Computed values

amorphous InZnO_x (In/Zn = 1/3), metal with a share of the trapped electrons at interstitial H (charge -1; with two electrons trapped on metals) | HSE06 ΔSCF on r2SCAN geometries (remark: not checked against measurements; a learned potential made the glass; most sites may ionize in a larger cell; some sites include a lasting rearrangement of the glass; most sites are probably less stable than at charge +1) | site-to-site variation (1σ) in the In 3d core-level shift across the 14 sites where the atom in question is In 0.24 eV | site-to-site variation (1σ) in the Zn 2p core-level shift across the 9 sites where the atom in question is Zn 0.30 eV
AsGa (F4̄3m), carbon on the arsenic sublattice at the As core of an undissociated 60° perfect dislocation, Burgers vector 1/2⟨110⟩, line along ⟨110⟩, glide plane (111), core structure: glide set, with a 5/7 ring and a single period, one defect per 16.0 Å of line | DFT (r2SCAN) | nearest-neighbor distance of C at the dislocation core, charge state -1 1.98 Å | net atomic charge of C at the dislocation core from Löwdin population analysis, charge state -1 -0.78 e | separation between the most favourable binding site and the centre of the dislocation core in charge state -1 3.8 Å | excess Voronoi cell volume in the defect-free core at its preferred segregation site (charge state -1) -7.4 %
In-Ga-Zn oxide (amorphous, 1:1:2 metal atomic ratio), O atom (neighbours Ga at 1.89 Å (which has 4 O), Zn at 1.99 Å (4 O), In at 2.07 Å (5 O), Zn at 2.29 Å (5 O)), defect-free, quenched sample 1 | HSE06 ΔSCF on r2SCAN geometries (remark: not checked against measurements; a learned potential made the glass) | oxygen 1s core-level binding energy minus its mean value in the film without defects 0.20 eV
aqueous half-reaction [Ir(NH3)(H2O)5]⁴⁺ + e⁻ ⇌ [Ir(NH3)(H2O)5]³⁺ | ωB97M-V/SMD//B3LYP-D4 with 12 explicit outer waters (remark: the method's mean absolute error on like measurements is 0.19 V) | E⁰ vs. standard hydrogen electrode 1.92 V